Crystal, Symmetry, Case, Theory, Remark, Result, measured
Ge7Si, P-43m, -, DFT-r2SCAN, -, theoretical lowest direct bandgap 0.747 eV, -
ScB4Sb5, I-4, -, DFT-HSE06, -, average volume per atom 20.9 A^3/atom, -
ZrPt5Ag2, I4/mmm, -, DFT-PBEsol, -, stiffness matrix element C33 262.8 GPa; stiffness matrix element C44 91.46 GPa; Hill-averaged Poisson ratio 0.337; longitudinal sound speed in the polycrystalline material 4.308 km/s; polycrystalline shear wave velocity 2.137 km/s; θD from elastic constants 284.0 K, -
ordered Sn0.5Si2.5N4, I-4, -, DFT-PBEsol, -, incompressibility 235 GPa, -
AgHF2, P6_3/mmc, "(0001) plane strained biaxially by +2.4%, remaining dimensions unchanged", DFT-r2SCAN, doubtful, directionally averaged hole effective mass (harmonic mean) 5.758 m₀, -
CoCl2, P-3m1, -, optB88-vdW, -, magnetization M 1.00 Bohr magnetons per atom, -
WCo3, Pm-3n, -, TPSS, doubtful: it includes the strain energy of another functional's geometry, heat of formation 0.09 eV per atom, -
HgCl2, Pnma, -, G0W0+BSE, -, exciton binding energy (lowest direct state) 0.859 eV; index of refraction at 589 nm (excitons included) 1.940, "refractive index = 1.859 (at 589 nm, 298 K)"
C2H6N10O2, P-1, -, rVV10, doubtful: two programs disagree under rVV10, electron effective mass m* 4.29 m₀, -
alpha-Ga2O3, -, under biaxial strain of -2.4% in the (10-10) plane, GFN1-xTB (tight binding), -, strain energy per atom 7.622 meV/atom; mean biaxial stress (tension positive) -5.018 GPa, -
ordered Ti2In0.5Ga0.5C, R-3m, -, DFT-r2SCAN, -, density 5.803 g/cm³; average nearest-neighbor distance 2.316 angstrom; a-axis lattice constant 3.101 angstrom; lattice constant c 41.24 angstrom; mean distance d_avg of the 3 nearest atoms from the Ti site 2.116 angstrom, -
TaOBr2I, C2/m, -, r2SCAN+D3(BJ), doubtful: it includes the strain energy of another functional's geometry, heat of formation -1.71 eV per atom, -